Computed values

compound & space group & system & theory & result \\
\hline
monoclinic MnPSe4 & C2/m & chlorine incorporated on the selenium sublattice (ClSe) (next to 1 Mn and 2 P), 1 out of 24 & LDA & density of states within about 0.4 eV of the Fermi level 0.347 states/eV per atom; spin polarisation near the Fermi level 19.09 %; net spin moment of the cell 13.74 μB; largest spin moment on one atom 3.142 μB \\
tetragonal NpAsSe & P4/nmm & neutral selenium vacancy defect (VSe), 24 atoms per supercell & SOGGA & density of states within about 0.4 eV of the Fermi level 2.010 states/eV per atom; spin polarisation near the Fermi level 88.82 %; net spin moment of the cell 30.32 μB; largest spin moment on one atom 3.722 μB \\
trigonal Ti3Mo3Ge2Si & P31m & neutral titanium-on-germanium antisite defect (TiGe), 27 atoms per supercell & HISS & density of states within about 0.4 eV of the Fermi level 0.504 states/eV per atom \\
orthorhombic HfPd2Cu & Pmmn & titanium incorporated on the hafnium sublattice (TiHf), 1 out of 8 & PBEsol & density of states within about 0.4 eV of the Fermi level 0.430 states/eV per atom \\
PdSn5 & Fmmm & Zn substituting for Pd, 1 in 4 & PBEsol & density of states within about 0.4 eV of the Fermi level 0.437 states/eV per atom \\
tetragonal LiRaAgAs2 & I-4m2 & neutral radium vacancy defect (VRa), 25 atoms per supercell & MS-B86bl & density of states within about 0.4 eV of the Fermi level 0.247 states/eV per atom \\
tetragonal MnFeHfSi2 & I-4m2 & neutral carbon in an interstitial position (C(i)), 25 atoms per supercell & PBEsol & density of states within about 0.4 eV of the Fermi level 0.745 states/eV per atom; spin polarisation near the Fermi level -35.52 %; net spin moment of the cell 11.46 μB; largest spin moment on one atom 1.825 μB \\
monoclinic Ga6N5As & Cm & neutral nitrogen vacancy defect (VN) (site 3 of 5), 24 atoms per supercell & HSE06 & density of states within about 0.4 eV of the Fermi level 0.121 states/eV per atom \\
hexagonal Hf2Cr3Si & P6_3/mmc & germanium incorporated on the silicon sublattice (GeSi), 25% Ge-doped & LDA & density of states within about 0.4 eV of the Fermi level 0.933 states/eV per atom \\
trigonal Ca2Pt6Si3 & P31m & - & BEEF-vdW & density of states within about 0.4 eV of the Fermi level 0.400 states/eV per atom \\
rhombohedral Sc4PdZnAl2 & R-3m & neutral zinc-on-scandium antisite defect (ZnSc) (next to 4 Al, 1 Pd and 3 Zn), 32 atoms per supercell & r2SCAN+D3(BJ) & density of states within about 0.4 eV of the Fermi level 0.583 states/eV per atom \\
shandite Co3Sn2S2 & - & neutral sulfur vacancy defect (VS), 28 atoms per supercell & PBEsol & density of states within about 0.4 eV of the Fermi level 0.611 states/eV per atom; spin polarisation near the Fermi level 5.20 %; net spin moment of the cell 3.683 μB; largest spin moment on one atom 0.659 μB \\
hexagonal NbMo3S2Se6 & P-6m2 & tellurium incorporated on the selenium sublattice (TeSe) (site 3 of 3), 1 out of 18 & rVV10 & density of states within about 0.4 eV of the Fermi level 0.217 states/eV per atom \\
rhombohedral Sc2CS & R-3m & - & r2SCAN+rVV10 & density of states within about 0.4 eV of the Fermi level 0.048 states/eV per atom \\
Cr3GeC & Cmcm & - & LDA & density of states within about 0.4 eV of the Fermi level 1.027 states/eV per atom; spin polarisation near the Fermi level 4.83 %; largest spin moment on one atom 0.834 μB \\
cubic Co3AuN & Pm-3m & manganese incorporated on the gold sublattice (MnAu), 1 out of 8 & PBEsol & density of states within about 0.4 eV of the Fermi level 1.051 states/eV per atom; spin polarisation near the Fermi level -59.75 %; net spin moment of the cell 36.37 μB; largest spin moment on one atom 3.520 μB \\